Calculated properties

Crystal & Space group & Case & Method & Remark & Result \\
\hline
In-Ga-O in the amorphous phase (In:Ga at. ratio 1:1) & - & O atom (bonded to 1 In and 2 Ga at 1.85 to 2.18 Å), pristine, quenched model 7 & HSE06 on r²SCAN geometries & such values missed their lab check; a learned potential made the glass; the sign means little, as η is near 1 & ¹⁷O quadrupolar coupling constant C_Q 2.63 MHz \\
In$_2$O$_3$:Pb (Ia-3, [Pb] = 9.5×10²⁰ cm⁻³, 3.12% of In sites) & - & ordered neutral dopants, site CN = 6 (O neighbors), undoped-host lattice (r2SCAN), site sym. 2, w/o SOC & TASK on r²SCAN geometries & not checked against measurements; another form is close in energy, and other methods may prefer it; its carriers are neither clearly free nor bound & shift of the valence band maximum on doping, referenced to the host atomic cores -0.008 eV; valence-band-edge spectral weight after doping 99 %; Pb share of the VB edge 0.4 %; difference in valence band edge energy between spin channels (minority minus majority) 0.024 eV \\
an O vacancy near the interface of amorphous ZrO2 on amorphous Al2O3 & - & 0.6 Å into the amorphous ZrO2 from interface 1, total charge 0, reaction: the O vacancy + H2 → 2 H on its cations & DFT (r2SCAN) & one path at one site in one model; the H2 is bound to the site; an end point may not be fully relaxed; more than one step, with one saddle converged; not checked against measurements & barrier height for the reverse reaction 1.12 eV \\
Hf$_{0.5}$Zr$_{0.5}$O$_2$:Ba (6.25 cat%) in the monoclinic P21/c phase with compensating V_O on 3.12% of sites & - & epitaxially strained to the (111) plane of the polar phase at +2% biaxial strain, in its own lowest-energy orientation, single Hf$_{15}$Zr$_{15}$Ba$_2$O$_{62}$ SQS & HSE06 on r²SCAN+rVV10 geometries & not checked against measurements; the polar phase is strongly distorted & ΔE$_{HOMO}$ relative to the polar Pca2_1 film, aligned at the anions -0.21 eV; ΔE$_{CBM}$ vs polar Pca21 film (anion alignment) -0.05 eV \\
the aqueous cleavage of the Si-O bond of Si(OSiH3)2(OH)-OSiH3 (a cluster model of SiO2) by HF with HCl & - & 3 further explicit waters, etchant at 1 mol/L, its parts already together, associative path & ωB97M-V/SMD//B3LYP-D4 & this method missed its lab check & electronic energy of the second transition state (hydrogen transfer) with respect to the isolated reactants -29.1 kJ mol⁻¹; E$_{elec}$ rel. to isolated reactants (2nd intermediate, adduct) -36.7 kJ mol⁻¹; electronic energy of TS3 (H transfer) relative to the separated reactants -22.5 kJ mol⁻¹ \\
α-OSn & - & Ce$_{Sn}$ center, at the chemical-potential limit giving the lowest formation energy, Δμ(Ce) = -5.46 eV, Δμ(Sn) = 0 eV (elemental references) & r²SCAN+rVV10 with HSE06 band edges & an unsure finite-size correction; not checked against measurements & formation energy (charge +2, Fermi level at VBM) 2.17 eV; formation energy (charge +1, Fermi level at VBM) 1.65 eV; defect formation energy E^f for a mid-gap Fermi level 1.79 eV \\
monolayer MoS$_2$ & - & one impact of a neutral 75 eV Ar atom, incident normally, aim point 0.1 Å from the uppermost atom, S, path passing top-level S at 0.10 Å and Mo 1.6 Å below the top at 1.73 Å, slab at 0 K, at the instant the projectile feels the largest force & RPBE on r²SCAN geometries & not checked against measurements; one trajectory, not a mean & P.E. w.r.t. the resting slab and a non-interacting projectile 34.96 eV \\
TiF$_4$* → TiF$_3$* + F* on the Al-terminated Al$_3$Ti(110) surface with 5.7 C$_2$H$_5$/nm² preadsorbed & - & in-plane cell area 1.4 nm² & optB88-vdW//rev-vdW-DF2 & the same calculation in rev-vdW-DF2 missed its lab check on clean surfaces' barriers; the surface itself rearranges; the layer rearranges into a higher form than its reference, and a lower one may exist; an adsorbed state may be short-lived; the barrier may be too high, as the path starts above the reactants' lowest state; the saddle has no imaginary mode on a rigid slab & intrinsic activation energy of the surface step, from the adsorbed reactant 0.79 eV \\
a-Al$_2$O$_3$ on a-InGa$_3$Zn$_2$O$_8$ & - & O atom (bonded to 1 H at 0.96 Å, 1 Al at 1.88 Å and 1 Ga at 1.97 Å; bonded to the added H; 0.4 Å into the amorphous Al2O3 from the interface) at an O vacancy with added 2 H (charge +2; 0.9 Å into the amorphous InGa3Zn2O8 from the interface) in a stack & PBEsol ΔSCF on HSE06 geometries & atoms' shifts narrowly missed their lab check; one small model of the interface; includes a wider rearrangement of the stack & O 1s binding energy shift relative to the average inside the defect-free amorphous Al$_2$O$_3$ 0.59 eV; initial-state term of the O 1s XPS chemical shift, measured from the mean peak position within the amorphous Al$_2$O$_3$ layer of the model without the defect 0.52 eV; O 1s binding energy shift arising from final-state effects, relative to the average line inside the amorphous Al$_2$O$_3$ in the absence of the defect 0.07 eV \\
amorphous WO3 & - & reaction W-O + H2O → W-OH + H-O of one molecule with one W-O bond, at one 1.94 Å bond picked as typical, with the attacked W bonded to 6 O, and the leaving O to 2 W at an angle of 121° to the bond & transition-state theory on r²SCAN+rVV10 & not checked against measurements; a learned potential made the glass; other bonds change too; its cells are open ones, with large voids; may be several orders of magnitude too high; the search is unsure in glasses with a metal; the highest of 2 saddles; includes the molecule's move from another atom, where it may react more easily; rough, as the saddle's unstable mode wasn't resolved; a higher saddle may lie on the way; no tunnelling or back reaction & log10 of the rate constant in s⁻¹ from the pre-reaction complex at 25 °C -13.0 \\
the reaction Si2Cl6* → SiCl2SiCl3* + Cl* on Si-terminated tetragonal MoSi2(112) precovered with 12.1 F per nm² & - & 1.24 nm² cell & optB88-vdW//rev-vdW-DF2 & the same calculation in rev-vdW-DF2 missed its lab check on clean surfaces' barriers; the surface itself rearranges; the layer rearranges into a higher form than its reference, and a lower one may exist; may include a further rebuilding of the surface & intrinsic activation energy of the surface step, from the adsorbed reactant 4.57 eV; transition-state energy referenced to the vapour-phase reactant 3.75 eV \\
luzonite Ga3AlAs4 & P-43m & Ta on Al's site, an ordered alloy, in the growth that favours it most, with chemical potentials relative to the elements of -0.51 eV for Ta and -0.49 eV for Al & r²SCAN with HSE06 band edges & not checked against measurements & formation energy (charge +2, Fermi level at VBM) 1.65 eV; formation energy (charge +1, Fermi level at VBM) 1.95 eV; formation energy (charge 0, Fermi level at VBM) 2.62 eV; formation energy (charge -1, Fermi level at VBM) 4.54 eV; formation energy (charge -2, Fermi level at VBM) 6.79 eV; defect formation energy E^f for a mid-gap Fermi level 2.62 eV \\
adsorbate-free Rh(111) & - & band of the up-and-down vibration of H bonded to three Rh (2 modes per cell) at the reacting site after the step H2 → H* + H* (H2 dissociates at a bond to H), in-plane cell area of 1.0 nm² & DFT-PBEsol & such values missed their lab check in r2SCAN+rVV10; the product may have lower forms & intensity-weighted mean harmonic frequency 1131 cm^-1 \\
alpha-Al$_2$O$_3$ & - & V$_{O}$-La$_{Al}$ complex, spin-polarized, total moment 1 μB at charge state +3 and 0 μB at charge state +2 & DFT (r2SCAN) & one charge would lose its carrier to a band; this method missed its lab check & (3+/2+) charge transition level above the VBM -0.41 eV; (3+/2+) charge transition level below the CBM 7.56 eV \\
C & Fd-3m & Ge on C's site next to O on C's site, charge +1, spin 1/2, about Cs symmetry, nucleus: C with 3 C at 1.48 to 1.50 Å, with the most spin & DD-PBE0 on HSE06 geometries & - & carbon-13 contact hyperfine coupling 127 MHz; anisotropic ¹³C HFC A$_{aniso}$ (A∥ = A$_{iso}$ + 2A_aniso) 76.0 MHz; N↑ − N↓ in the atom's Voronoi cell 0.647 electrons \\
TeZn & - & C$_{Te}$ center, q = -2, defect density 1×10²⁰ cm⁻³, without phonon-carrier scattering & HSE06 (partly with r²SCAN force constants) + T-matrix and Boltzmann transport & the same calculation in r2SCAN missed its lab check on dopants that give free carriers; the defect's scattering is probably a little low & ⟨τ$_{ph}$-def⁻¹⟩ at 0.5 THz 0.17 ns⁻¹; ⟨τ$_{ph}$-def⁻¹⟩ at 1 THz 2.7 ns⁻¹; ⟨τ$_{ph}$-def⁻¹⟩ at 1.5 THz 30 ns⁻¹; ⟨τ$_{ph}$-def⁻¹⟩ at 2 THz 100 ns⁻¹ \\
clean (001) surface of germanium with 2×1 periodicity & - & reaction Si2H6(g) → Si2H5* + H* (dissociative adsorption) at neighbouring atoms of two dimers in one row (bare Ge and bare Ge), A = 2.56 nm² per surface cell & transition-state theory on rev-vdW-DF2//r²SCAN+rVV10 & r2SCAN+rVV10 missed its lab check on barriers & log10 of the number of barrier crossings per second per free site from the gas at 1 Torr, 300 °C 0.2; log10 of the number of barrier crossings per second per free site from the gas at 1 Torr, 400 °C 0.3; log10 of the number of barrier crossings per second per free site from the gas at 1 Torr, 500 °C 0.4; log10 k (s⁻¹) for barrier crossing from the adsorbed state, 300 °C 7.2; log10 k (s⁻¹) for barrier crossing from the adsorbed state, 400 °C 7.8; log10 k (s⁻¹) for barrier crossing from the adsorbed state, 500 °C 8.3 \\
one Se atom on a suspended h-BN monolayer with a B-centred tetravacancy (the B and its three nearest neighbours removed) & - & - & HSE06-D3(BJ) on r²SCAN+rVV10 geometries & r2SCAN+rVV10 missed the one such barrier measured; bonds of the sheet break open; only between two bound sites, not for getting free; leaving the opening costs more; partly strain, at r2SCAN+rVV10's lattice constant & energy barrier for passing through the sheet from the landing site 0.87 eV \\
cyclo[CH(SiI$_3$)CHCHCHCH](ad) → C5H5(ad) + SiI$_3$(ad) step on the Si termination of C49-TiSi$_2$(021) (unit cell with a < c < b) & - & - & rev-vdW-DF2 & not checked against measurements; the surface itself rearranges; an adsorbate has partly split & reaction energy for separately adsorbed reactants and products -0.74 eV \\
GaSb(110) clean surface & - & reaction As4(g) → As4* (adsorption of a growth species), A = 1.58 nm² per surface cell & r²SCAN+rVV10 & not checked against measurements & adsorption energy (negative values indicate binding) -0.76 eV \\
rhombohedral perovskite AlLaO$_3$ & - & Mn$_{Al}$ center, lowest-energy configuration for each charge state & DFT (r2SCAN) & rough, as the host's stress is far from linear; the supercell may bias an open shell's anisotropy; not checked against measurements & formation energy sensitivity to equibiaxial tensile strain in the (001) plane for the defect with charge 0, ∂E$_{form}$/∂ε -122 meV/%; lowest slope of formation energy vs. tensile strain among defect orientations, uniaxial stress along [100], charge 0 -40 meV/%; maximum ∂E$_{form}$/∂ε over orientations, uniaxial tension along [100] with lateral relaxation, charge state 0 -13 meV/% \\
MgO & Fm-3m & Re on Mg's site, charge +2, 3 unpaired electrons, no free-carrier scattering, 1e20 defects/cm³, 300 K, relaxation-time approximation & HSE06 (partly with r²SCAN force constants) + T-matrix and Boltzmann transport & the same calculation in r2SCAN missed its lab check on dopants that give free carriers; the defect's scattering is probably a little low; leaves out scattering by the defect's spin or reorientation & frequency at which the cumulative κ$_L$ reaches 50% of its total 6.8 THz; phonon mean free path (MFP) at which cumulative κ reaches 50% of the total 20 nm \\
Y,Gd-codoped polar orthorhombic (Pca2_1) ZrO$_2$ with Y on 3.12% and Gd on 3.12% of the cation sites and compensating vacancies on 1.56% of the O sites & - & fully relaxed, one Zr$_{30}$YGdO$_{63}$ special quasirandom structure (SQS), single-domain, x_1 along the long axis and x_3 along P, with P referenced to fluorite & DFT (LDA) & not checked against measurements & elastic stiffness constant C$_{11}$ 380 GPa; elastic stiffness constant C$_{22}$ 378 GPa; elastic stiffness constant C$_{33}$ 366 GPa; elastic stiffness constant C$_{23}$ 130 GPa; elastic stiffness constant C$_{13}$ 130 GPa; elastic stiffness constant C$_{12}$ 162 GPa \\
amorphous InGaZnO_x (In/Ga/Zn molar ratio 1/3/6) & - & O atom (bonded to 1 In and 3 Zn; 3.93 Å from the defect) at an O vacancy holding two H (charge 0; as two H on metals; the missing O was bonded to 2 Ga and 1 Zn; nearest metals Ga at 1.8 Å, Ga at 1.9 Å, Zn at 2.5 Å, Ga at 2.6 Å and Zn at 3.2 Å) & LAK on r²SCAN geometries & such values missed their lab check; a learned potential made the glass & ¹⁷O quadrupolar coupling constant C_Q -2.36 MHz \\